Simulation summary

[r²SCAN+rVV10 shifted to the HSE06 gap] P2N7H12Br (P-1, triclinic): direct absorption onset at α = 1 μm⁻¹ = 6.45 eV, theoretical offset of the absorption onset above the band gap = 0.45 eV, direct absorption onset at α = 10 μm⁻¹ = 7.29 eV, direct absorption coefficient at 589 nm = 0.00 per μm, η_max of an ideal 0.5 μm thick solar cell (direct transitions only) = 0.0 %
[DFT-r2SCAN] Na4MgSi2Se6 (C2, monoclinic): electron effective mass along the b axis = 0.50 m0, electron effective mass at 5° from [101] = 0.65 m0, me* along [10−1] = 4.0 m0